First-principles data

Task: estimate the DFT (LDA) result for Si-doped, O-deficient polar orthorhombic Pca2_1 Hf0.5Zr0.5O2 with Si on 6.25% of cation sites and uncompensated vacancies on 3.12% of O sites (stress-free, one quasi-random Hf15Zr15Si2O62 cell, single domain, axis 1 the long one and 3 along the polarization as counted from fluorite) (remark: not checked against measurements).
Answer: elastic constant C44 74 GPa, elastic constant C55 49 GPa and elastic constant C66 94 GPa